Computed values

PBE+D3(BJ) predicts that a neutral W monovacancy in WMoS4 in R3m, no. 160 (relative to the pure elements, supercell of 24 atoms) has a defect formation energy of 6.41 eV.